DFT results

We ran r²SCAN ΔSCF on an O atom (neighbours Ga at 1.80 Å (which has 4 O), Zn at 1.95 Å (4 O), Ga at 1.95 Å (5 O)) in amorphous InGaZnO4 of low density (5.24 g/cm³) (defect-free, quenched sample 2) (remark: not checked against measurements; a learned potential made the glass) and found that its ΔEB(O 1s) with respect to the pristine-film O average is 0.22 eV.